band alignment in G0W0 (on r2SCAN's bands) run on (100) defect chalcopyrite Ga₂HgS₄ surface (space group I4̄) (remark: about 0.6 eV less on a face of like energy) finished: G₀W₀ ionisation potential (IP) = 8.04 eV, electron affinity χ of the lowest-energy surface from G_0W_0 = 5.01 eV